Computed values

Within hybrid DFT (HSE06), LiGa<sub>3</sub>O<sub>2</sub>N<sub>2</sub> (space group No. 26) is found to have a computed electronic band gap of 3.51 eV.

Sr<sub>12</sub>PdSn<sub>5</sub>O<sub>24</sub> (space group No. 2) was studied in r²SCANh, where its computed electronic band gap equals 3.28 eV.

In the lab, MoO3 (Pnma) shows a band gap of 2.9 eV. MoO<sub>3</sub> (space group No. 60) was studied in HSEsol, where its computed electronic band gap equals 2.64 eV.

Within DFT (r2SCAN), Rh<sub>7</sub>In<sub>3</sub>Sn<sub>6</sub> (space group No. 162) is found to have a computed electronic band gap of 0.00 eV.

tetragonal Lu<sub>2</sub>Ge<sub>2</sub>O<sub>7</sub> was studied in B3LYP, where its computed electronic band gap equals 5.78 eV.

Sc2AsP (space group P4/nmm) was studied in DFT (r2SCAN), where its computed electronic band gap equals 0.00 eV.

Pt<sub>6</sub>CuTe (space group No. 225) was studied in r²SCAN+rVV10, where its computed electronic band gap equals 0.00 eV.

Within hybrid DFT (HSE06), AuHf<sub>23</sub>O<sub>48</sub> (space group No. 44) is found to have a computed electronic band gap of 2.62 eV.

Within DFT (r2SCAN), In<sub>3</sub>B<sub>7</sub>N<sub>10</sub> (space group No. 174) is found to have a computed electronic band gap of 0.00 eV.

Within hybrid DFT (HSE06), KGaAl<sub>2</sub>Te<sub>4</sub> (space group No. 15) is found to have a computed electronic band gap of 2.27 eV.

KCuIn<sub>2</sub>O<sub>4</sub> (space group No. 164) was studied in HSEsol, where its computed electronic band gap equals 1.82 eV.

Within HSEsol, S<sub>2</sub>O<sub>5</sub> (space group No. 1) is found to have a computed electronic band gap of 6.68 eV.